Calculated properties

When the Sc-O bond cleavage of the Sc silicate cluster model Sc(OH)2(H2O)-OSi(OH)3 by acid hydrolysis with H3O⁺ in water (3 further explicit waters, etchant at 1 mol/L, hydrolysis) is calculated with LC-ωPBE-D3(BJ)/SMD//B3LYP-D4 (remark: this method missed its lab check; includes the metal's uptake of water; the metal may hold too few waters; forms with a further bridge, which can be much lower, were left out), the G_rel of the reactant complex (RC) at 25 °C, with the infinitely separated reactants set to zero is -71.1 kJ mol⁻¹, the Gibbs energy of the activated complex for scandium–oxygen bond rupture minus that of the isolated reactants at 25 °C is -17.2 kJ mol⁻¹ and the G_rel of the product complex (25 °C, reference: infinitely separated reactants) is -56.6 kJ mol⁻¹.

We ran RPBE//r2SCAN+rVV10 on the reaction In(CH3)2* → InCH3* + CH3(g) (desorption of a radical) at a surface As atom on otherwise clean AlAs(110) surface (1.36 nm² cell) (remark: not checked against measurements) and found that its desorption energy is 1.60 eV.

When a Mo atom (bonded to 6 F, and to O of the surface) of intact adsorbed MoF6 on clean In2O3(111) (bixbyite, space group Ia-3) (coverage 0.56 per nm²) is calculated with HSE06 ΔSCF on r2SCAN+rVV10 geometries (remark: its lab check passed, but had no case like this; partly dissociated, with a bond stretched by over 18%; its calibration, in a metal, may not carry over; at best metastable, as a reacted form is lower; a bond of the surface opens; less sure, as electrons probably drifted into a level that the hole pulls down; functionals disagree widely; less sure for a transition metal in a compound), the Mo 3d5/2 binding energy (referenced to the vacuum level of the adsorbate-free surface, calibrated to one measured line) is 240.22 eV.

We ran HISS on N_O with added H near the a-Al2O3/a-InGaZnO4 interface (6.6 Å into the amorphous InGaZnO4 from interface 2) (remark: one site in one model; a metastable level in HSE06; the passivant doesn't stay bonded at the defect; includes a wider rearrangement of the stack; an unsure charge correction; its depth differs with its charge; the same calculation in HSE06 missed its lab check) and found that its (+3/+2) charge transition level above the VBM of amorphous InGaZnO4 is 1.20 eV.

We ran rev-vdW-DF2 on an ordered monolayer of the carboxylic acid C13H26O2 (R-COOH → RCOO* + ½ H2, R = dodecyl) on unmodified copper (110) (remark: this kind of calculation missed its lab check) and found that its grafting density giving the lowest per-molecule energy (of 3.72, 4.46 and 5.58) is 4.46 molecules/nm².

When Hf on Ga's site in zinc-blende GaP (space group F-43m) (charge 0, spin 1/2, about D2 symmetry, nucleus: P with 4 Ga at 2.35 to 2.36 Å, 5.99 Å from the atom with the most spin, mean of 4 alike) is calculated with r2SCAN on HSE06 geometries, the atomic spin population (Voronoi partitioning) is 0.008 electrons.

When a rearranged form of bare monoclinic ZrO2(001), after replacing 2.8 O per nm² by 2 Cl each (1.07 nm² cell) is calculated with r2SCAN+rVV10 (remark: a rebuilt layer, which a real surface needn't reach), the mean QTAIM (Bader) atomic charge in the starting surface, surface Zr subsequently bonded to 2 added Cl is 2.61 e, the ⟨q_Bader⟩ after modification, surface Zr coordinated by 2 added Cl is 2.60 e, the dbb(Zr–O), mean over intact back bonds, before modification, surface Zr bonded to 2 added Cl is 2.133 Å and the average backbond length to O after the modification for surface Zr bound to 2 of the added Cl (intact backbonds only) is 2.130 Å.

When polar orthorhombic (Pca21) ZrO2 with La on 6.25% of the cation sites and compensating vacancies on 1.56% of the O sites (clamped to the polar phase's (111) plane at +3% biaxial strain, in its own lowest orientation, one quasi-random Zr30La2O63 cell) is calculated with PBEsol (remark: not checked against measurements), the shortest edge length of the pseudo-cubic unit cell is 5.140 Å, the middle pseudocubic lattice parameter is 5.199 Å and the max(apc, bpc, cpc) is 5.282 Å.

When the Ru_Al defect in ordered Ga0.25Al0.75P (space group P-43m) (an ordered alloy) is calculated with r2SCAN with HSE06 band edges (remark: a charge may not be stable), the q_min (lowest stable charge state) is -2 e.

When gaseous BMe3(PMe3)⁺ (doublet, cation of: trimethyl(trimethylphosphine)boron) is calculated with ωB97X-D3(BJ), the max Hirshfeld ρ_spin on one CH₃ ligand is 0.68 and the Hirshfeld spin density on the trimethylphosphine ligand is 0.05.

We ran HSE06 on the Co_i defect in ordered Mg0.75Cd0.25Te (space group P-43m) (an ordered alloy, with the pure elements as reservoirs) (remark: a lower state may be missing; a hybrid suits this metal reservoir poorly; not checked against measurements) and found that its midgap formation energy is 0.81 eV, its equilibrium charge state for a mid-gap Fermi level is 1 e, its E_f(q = +2, EF = E_VBM) is -1.27 eV, its E_f(q = +1, EF = E_VBM) is -0.56 eV and its E_f(q = -1, EF = E_VBM) is 4.47 eV.

We ran PBE0-D3(BJ)//ωB97X-D3(BJ) on the initial complex of RuF5 with SiCl4 on the gas-phase ligand-exchange pathway to RuClF4 + SiCl3F (quartet) (remark: not checked against measurements) and found that its relative enthalpy at 298 K (vs. separated reactants) is -61.8 kJ mol⁻¹.

When the etch step (*Si)3SiBr + Cl(g) → Si-Cl-Si, with the radical bridging the two atoms whose bond has parted (Cl• breaking the Si-Si back bond) on Si(111), with one Br on each top Si atom (1.15 nm² cell) is calculated with r2SCAN+rVV10 (remark: this method missed its lab check on barriers; a higher saddle may lie on the way; a lower path may exist; any barrier to the etchant's arrival is left out; semilocal DFT tends to lower or remove radicals' barriers; the gas has taken charge in one state, which semilocal DFT tends to put too low; the saddle covers only a later part of the step), the intrinsic activation energy (relative to the adsorbed reactant) is 1.11 eV.

We ran PBE0-D3(BJ)/SMD//B3LYP-D4 on the aqueous oxidation of the Si-Si bond of SiF3-SiH2PH2 (a cluster model of phosphorus-doped silicon) by H2O2 (3 further explicit waters, etchant at 1 mol/L, multistep oxidation) (remark: this method missed its lab check) and found that its G_rel of the reactant complex (RC) at 25 °C, with the infinitely separated reactants set to zero is 27.7 kJ mol⁻¹, its Gibbs free energy of the first transition state (Si-O bond formation) relative to the separated reactants at 25 °C is 37.6 kJ mol⁻¹, its Gibbs free energy of the first intermediate (adduct) relative to the separated reactants at 25 °C is 32.4 kJ mol⁻¹, its Gibbs free energy change from the separated reactants to the second intermediate, an adduct, at 25 °C is 29.9 kJ mol⁻¹, its Gibbs free energy of TS3 relative to separated reactants, Si-O formation with Si-Si and O-O cleavage and H transfer, at 25 °C is 41.9 kJ mol⁻¹ and its G_rel of the product complex (25 °C, reference: infinitely separated reactants) is -503.3 kJ mol⁻¹.

We ran r²SCAN on an added Ir atom in a-ZrSiO4 (charge +1, mean over cells) (remark: a learned potential made the glass) and found that its q_Bader(Ir) at the migration saddle is 0.58 e, its net spin moment at the transition state of migration is 0.0 Bohr magnetons, its dNN(Ir) at the migration transition state is 2.00 Å and its E_strain of the glass (transition state of migration) is 1.66 eV.

We ran DD-r2SCAN on the (V_N–Hf_Al) defect complex in wurtzite AlN (net spin 1 μB at charge +3 and 0 μB at charge +2) (remark: the pair isn't bound at some charges; such values missed their lab check) and found that its vertical emission energy for radiative electron capture at charge state +3 is 4.52 eV and its vertical hole photoionization energy of the defect in charge state +3 is 2.13 eV.

We ran PBE0-D3(BJ)/SMD//B3LYP-D4 on aqueous H2O2 oxidation, with NH3 participating, of the Si–Ge bond in a cluster mimicking SiGe (SiH(GeH3)2-GeH3) (3 further explicit waters, etchant at 1 mol/L, its parts already together, multistep oxidation) (remark: this method missed its lab check; ωB97M-V's barriers for Ge and SiGe are far above those from measured etch rates) and found that its Δ‡G at 25 °C (greatest increase from the reactants or any preceding local minimum) is 74.2 kJ mol⁻¹ and its decadic logarithm of the Eyring–Polanyi rate per bond in s⁻¹ at 25 °C with the pre-formed etchant complex at 1 mol dm⁻³ is -0.2.

We ran rev-vdW-DF2 on the decomposition of surface-bound MoBr4 to surface-bound MoBr3 and Br on Mo(110) with 10.7 coadsorbed O atoms per nm² (1.12 nm² cell) (remark: this method missed its lab check on clean surfaces' barriers; a bond is so stretched that an adsorbate may be little more than its pieces; the layer rearranges into a higher form than its reference, and a lower one may exist; it may split as it lands; the layer has a lower arrangement that the search missed) and found that its transition-state energy relative to the adsorbed reactant is 0.07 eV.

When Pd migration by the vacancy mechanism in RuTi (space group Pm-3m) (on Ru's site, paired with a vacancy of Ru, rich limits set by the pure elements or spontaneous vacancies, ignoring other compounds) is calculated with r²SCAN (remark: this method missed its lab check; an upper bound; diffusion in real samples may be far faster), the Ru-rich activation energy for diffusion via equilibrium vacancies is 6.83 eV and the Ti-rich activation energy for diffusion via equilibrium vacancies is 5.14 eV.

We ran B3LYP-D4/C-PCM on the first intermediate in the aqueous cleavage of the Sn-O bond of Sn(OH)3-OIn(OH)2(H2O) (a cluster model of an oxide of In, Ga, Zn or Sn, such as IGZO or ITO) by HF2⁻ (3 further explicit waters, etchant at 1 mol/L, a path on which the metal first binds the new group; at this point: with the bond whole and a new group other than water on the metal) and found that its ∠(new ligand–central atom–leaving group) is 87 °.

When Be on Ga's site next to a vacancy of As in CuAu-I ordered InGaAs2 (space group P-4m2) (In and Ga in alternate (001) planes (the real alloy is mostly random), charge 0, Cs symmetry, local vibrational mode: the 3rd highest of 3) is calculated with RPBE at r2SCAN's lattice, the vibrational wavenumber in the harmonic approximation using a cell with 64 sites and a single k point is 290 cm-1.

When an O atom (bonded to 1 Ga and 3 Zn; 3.94 Å from the defect) at interstitial H (charge -1; as a hydroxyl; nearest metals Ga at 2.4 Å, Zn at 2.5 Å, Zn at 2.5 Å, Ga at 2.8 Å and Ga at 3.0 Å) in amorphous Ga-Zn-O with Ga:Zn = 1:1 is calculated with r²SCAN (remark: not checked against measurements; a learned potential made the glass; metals trap two of the electrons; without the cell's charged background, about 0.2 eV higher per unit of positive charge; with the core hole its sign may differ), the initial-state O 1s core-level shift (CLS) from the mean O binding energy in the defect-free film is 0.36 eV and the initial-state chemical shift of the O 1s XPS binding energy from the same atom's defect-free value is 0.08 eV.

When the transition state in the aqueous cleavage of the Si-Ge bond of Si(GeH3)(OH)2-GeH3 (a cluster model of SiGe) by HF (no further explicit waters, etchant at 1 mol/L, direct path with no adduct; at this point: Si-F forms, Si-Ge breaks and H transfer) is calculated with ωB97M-V/SMD//B3LYP-D4, the WBI of the Si–Ge bond to the leaving group is 0.37, the net atomic charge of the silicon centre from intrinsic atomic orbitals is 1.33 e, the charge of the departing Ge atom in the intrinsic atomic orbital basis is 0.36 e and the Wiberg bond order of the Si–F bond being formed is 0.13.

We ran HSE06 on Al on C's site next to Sn on C's site in C (space group Fd-3m) (charge 0, spin 1/2, about Cs symmetry, nucleus: C with 4 C at 1.50 to 1.55 Å, 4.33 Å from the atom with the most spin, mean of 2 alike) and found that its isotropic ¹³C hyperfine coupling constant is 17.3 MHz, its axial component b of the carbon-13 hyperfine tensor (A∥ = a + 2b) is 1.69 MHz, its atomic spin population (Voronoi partitioning) is 0.016 electrons, its l = 0 projected spin population in the atom's PAW sphere is 0.002 electrons and its spin-up minus spin-down p occupation in the atom's PAW sphere is 0.007 electrons.

We ran r²SCAN on an H atom (of a hydroxyl; nearest O at 0.979 and 1.86 Å; its O has In at 2.14 Å (which has 5 O), In at 2.25 Å (5 O)) at interstitial H (charge +1; as a hydroxyl; nearest metals In at 2.6 Å, In at 2.6 Å, In at 2.6 Å, Zn at 2.7 Å and Zn at 3.0 Å) in a-InGaZnO4 obtained at a quenching rate of 3 K ps⁻¹ (remark: such values missed their lab check, which had only other elements; a learned potential made the glass) and found that its nuclear quadrupole coupling constant C_Q of ²H is 0.251 MHz and its quadrupolar asymmetry parameter ηQ is 0.03.

When a surface Hf atom (bonded to 6 O, and to O of the adsorbate; 1.4 Å below the adsorbate-free surface's top heavy atom; one of 2 alike) beside the adsorbed product of the step CCTBA → CO* + C11H10Co2O5* (CCTBA dissociates at its Co-C bond) on bare monoclinic HfO2(-111) (coverage 0.76 per nm²) is calculated with r2SCAN ΔSCF on r2SCAN+rVV10 geometries (remark: its lab check passed, but had no case like this; the product may have lower forms; less sure for a transition metal in a compound), the Hf 4f7/2 core-level shift with respect to the substrate line is 0.13 eV, the initial-state contribution to the substrate-referenced hafnium 4f7/2 binding-energy shift is 0.11 eV and the final-state contribution to the Hf 4f7/2 core-level shift relative to the substrate peak is 0.02 eV.

When the (V_O–F_O) defect complex in α-quartz GeO2 (charge +1, atom: Ge with 3 O at 1.74 to 2.04 Å and 1 Ge at 2.48 Å, part of the defect) is calculated with PBEsol ΔSCF on r2SCAN geometries (remark: such values missed their lab check), the ΔEB(Ge 2p) relative to the perfect crystal is 0.89 eV.

We ran rev-vdW-DF2 on the band of the Si-O stretch of OH bonded to Hf and Si (mixed with the bend of OH bonded to Si; motion of the slab's own bonds; one mode per cell) at the reacting site after the step O-HfCl3* + Me2NNH2 → O-HfCl2(NHNMe2)* + HCl (earlier: HfCl4 binds at O-H and loses Cl as HCl) on α-cristobalite SiO2(101) slab bearing 4.9 single silanols (≡Si-OH) per square nanometer of surface (1.6 nm² cell) (remark: the product may have lower forms) and found that its average length of the stretching bonds is 1.678 Å.

When the etch step (*N)2(*NH)SiF + HF(g) + H2O(g) → (*N)2SiF2···*NH2 + H2O(g) (HF adding across the Si-N back bond (to *NH), with H2O as the proton's relay; biaxially strained by -4%) on NH2/NH-terminated β-Si3N4(0001) (6.0 NH2/nm², 6.0 NH/nm²) (1.38 nm² cell) is calculated with HSE06-D3(BJ)//r2SCAN+rVV10 (remark: r2SCAN+rVV10 missed its lab check on barriers; other bonds change too), the energy barrier from the adsorbed reactants to the transition state is 1.55 eV, the E(TS) − E(separated reactants) is 0.21 eV, the reverse barrier height (from an intermediate state) is 0.81 eV and the ΔE_overall (maximum of later-state minus earlier-state energy, incl. desorption) is 1.72 eV.

We ran HSE06 on near-interfacial O_i defect in an a-SiO2/a-InGaZnO4 stack (1.8 Å into the amorphous InGaZnO4 from interface 1, bonded to 1 In + 1 Si + 1 Zn at charge +2, bonded to 1 In + 1 Si + 1 Zn at charge -2) (remark: one site in one model; includes a wider rearrangement of the stack; the defect moves or rebonds away from this site; not converged with the cell's size; its depth differs with its charge; this method missed its lab check; includes rebonding) and found that its ΔQ (0/-2) is 18.0 amu^½ Å.

We ran r²SCAN on migration of the Ir_Ti–V_Ti pair in Ti2CN (space group I4_1/amd) (an ordered alloy) (remark: this method missed its lab check) and found that its Ea for diffusion at constant cv is 3.75 eV.

When an O atom (bonded to 1 In, 2 Ga and 1 Zn; 2.60 Å from the defect) at an O vacancy (charge 0; the missing O was bonded to 3 Ga and 1 Zn; nearest metals Ga at 1.4 Å, Ga at 1.8 Å, Ga at 2.4 Å, Zn at 2.5 Å and Ga at 3.7 Å) in amorphous InGaZnO_x (In/Ga/Zn molar ratio 1/4/1) is calculated with LAK on r2SCAN geometries (remark: such values missed their lab check; a learned potential made the glass), the ¹⁷O NMR quadrupolar coupling parameter C_Q is 2.40 MHz.